DFT results

crystal  system  theory  remark  result
amine-functionalized monoclinic HfO2(001) bearing 3.8 bridging NH2 and 3.8 bridging OH groups per square nanometer  surface Hf atom (bonded to 5 O and N, and to O of the adsorbate; 1.3 Å below the adsorbate-free surface's top heavy atom) beside intact adsorbed H2O2, surface coverage 0.95 nm⁻²  HSE06 ΔSCF on r2SCAN+rVV10 geometries  its lab check passed, but had no case like this; the surface is metastable, as it has a lower form; its calibration, in a metal, may not carry over; less sure for a transition metal in a compound  Hf 4f7/2 BE (vs. E_vac of the adsorbate-free surface, one-point calibration to experiment) 20.61 eV
TiN(111), with a full layer of NH in the places of the next N  Hf atom (bonded to 4 I, and to 3 N of the surface) of intact adsorbed HfI4, coverage 1.08 per nm²  r2SCAN ΔSCF on r2SCAN+rVV10 geometries  its lab check passed, but had no case like this; an idealized termination; its calibration, in a metal, may not carry over; less sure for a transition metal in a compound  BE(Hf 4f7/2) relative to the Fermi edge with single-line experimental calibration 16.57 eV
clean (111) surface of copper  Hf atom (bonded to 4 N, and to Cu of the surface) of intact adsorbed Hf(NEtMe)4, surface coverage 0.67 nm⁻²  RPBE ΔSCF on r2SCAN+rVV10 geometries  its lab check passed, but had no case like this; its calibration, in a metal, may not carry over; less sure for a transition metal in a compound  BE(Hf 4f7/2) relative to the Fermi edge with single-line experimental calibration 15.48 eV
bare Si(111), with adatoms and rest atoms (2×2)  Hf atom (bonded to 4 Cl, and to Si of the surface) of intact adsorbed HfCl4, coverage 0.65 per nm²  r2SCAN ΔSCF on r2SCAN+rVV10 geometries  its lab check passed, but had no case like this; the real surface's full reconstruction is left out; partly dissociated, with a bond stretched by over 18%; its calibration, in a metal, may not carry over; at best metastable, as a reacted form is lower; less sure, as electrons probably drifted into a level that the hole pulls down; less sure for a transition metal in a compound  Hf 4f7/2 BE (vs. E_vac of the adsorbate-free surface, one-point calibration to experiment) 21.72 eV